DFT results

Calculations on NiPtGe4 (P21212) (superlattice with a 2 + 2 repeat) with HISS yield a D(E) averaged from about 0.4 eV below to about 0.4 eV above EF of 0.262 states/eV per atom. With GGA-PBEsol, we obtain for AgAu (Pm-3m) (superlattice with a 1 + 1 repeat) a cell volume per atom of 16.9 Å³/atom. With DFT-LDA, we obtain for HgRu2P (Cmcm) (remark: doubtful: it includes the strain energy of another functional's geometry) a formation energy from the elements of -0.28 eV/atom. Calculations on Ta6WIr5 (Cmmm) with r2SCAN+SOC yield a D(E) averaged from about 0.4 eV below to about 0.4 eV above EF of 0.852 states/eV per atom. Calculations on inverse Heusler Fe2CoGa with GGA-PBEsol yield a real part of the complex refractive index at 193 nm of 1.843 and a k (193 nm) of 1.675. Calculations on an isolated sheet of ordered Sn0.5Ge0.5Te with vdW-DF2 (remark: doubtful) yield an E_vac − E_VBM of 4.86 eV. Calculations on ScZrN2 (P4/mmm) with optB88-vdW yield a D(E) averaged from about 0.4 eV below to about 0.4 eV above EF of 0.231 states/eV per atom. With AM05, we obtain for ordered GaP0.5Sb0.5 (Cm) a formation energy from the elements of -0.19 eV/atom. Calculations on A-type La2O3 with HSE yield a computed bandgap of 5.28 eV. Experiment gives La2O3 (P-3m1) a band gap of 6.0 eV (approximate). With TM, we obtain for ordered Hf0.5Ti0.5W2N (P4mm) (superlattice with a 1 + 1 repeat) a D(E) averaged from about 0.4 eV below to about 0.4 eV above EF of 0.576 states/eV per atom. Calculations on CsErS2 (R-3m) with DFT-LDA yield a D(E) averaged from about 0.4 eV below to about 0.4 eV above EF of 2.136 states/eV per atom, a spin polarisation near the Fermi level of -94.94 % and a max. atomic spin moment ms of 2.697 Bohr magnetons. With DFT-LDA, we obtain for cubic Laves phase LaAl2 (Fd-3m) a D(E) averaged from about 0.4 eV below to about 0.4 eV above EF of 0.590 states/eV per atom. With HSE, we obtain for Sc2HfIn (P4/mmm) a D(E) averaged from about 0.4 eV below to about 0.4 eV above EF of 0.741 states/eV per atom. With SevenNet-0 (machine-learned potential), we obtain for C15 TiCo2 (Fd-3m) a formation energy from the elements of -0.36 eV/atom. Calculations on HfVSe4 (P-3m1) (2 + 2 superlattice) with r2SCAN+D3(BJ) yield a net spin moment of 0.18 μB/atom. Calculations on OsAl2 (Pnma) with HSE12 yield a computed bandgap of 0.00 eV. Calculations on TiS (P63/mmc) with rSCAN yield a D(E) averaged from about 0.4 eV below to about 0.4 eV above EF of 0.619 states/eV per atom. With GGA-PBEsol, we obtain for MgPd3Cu2 (P-3m1) a formation energy from the elements of -0.37 eV/atom. With mBEEF, we obtain for GaAlO2 (R-3m) a D(E) averaged from about 0.4 eV below to about 0.4 eV above EF of 0.031 states/eV per atom. Calculations on KAgBr2 (P4/mmm) (superlattice with a 1 + 1 repeat) with GGA-PBEsol yield a G_VRH of 10.02 GPa, a VRH Young's modulus of 26.86 GPa, a Poisson's ratio νH in the Hill approximation of 0.341, a longitudinal wave speed cL in a polycrystal of 3.017 km/s, a S-wave velocity of the polycrystalline material of 1.483 km/s and a θD^el of 163.3 K. Calculations on Cu3Ru3Ir2 (P-6m2) (superlattice with a 1 + 1 repeat) with PET-OMAD-S (machine-learned potential) yield a θD^el of 368.0 K. With HSE, we obtain for Sc3Ru2Fe (P4/mmm) (remark: doubtful: it includes the strain energy of another functional's geometry) a formation energy from the elements of -0.49 eV/atom. Calculations on ordered PbSe0.5S0.5 (P4/mmm) (superlattice with a 1 + 1 repeat) with DFT-LDA yield a G_VRH of 33.75 GPa, a VRH Young's modulus of 85.61 GPa, a Poisson's ratio νH in the Hill approximation of 0.268, a longitudinal wave speed cL in a polycrystal of 3.577 km/s, a S-wave velocity of the polycrystalline material of 2.013 km/s and a θD^el of 224.6 K. Calculations on CaMgSbH (P-6m2) with GGA-PBEsol yield a bulk modulus B of 48 GPa.